According to r2SCAN, an O atom (bonded to 2 In, 1 Ga and 1 Zn; 2.66 Å from the defect) at an O vacancy (charge +2; the missing O was bonded to 3 In and 1 Ga; nearest metals In at 2.0 Å, Ga at 2.2 Å, In at 2.4 Å, In at 2.8 Å and Zn at 3.5 Å) in low-density a-InGaZnO<sub>4</sub> (ρ = 4.75 g/cm³) (remark: not checked against measurements; a learned potential made the glass; without the cell's charged background, about 0.2 eV higher per unit of positive charge; with the core hole its sign may differ) has a ΔE<sub>B</sub>(O 1s, initial state) with respect to the pristine-film O average of 0.35 eV and an O 1s binding energy shift in the initial-state approximation, relative to the same atom without the defect of 0.09 eV.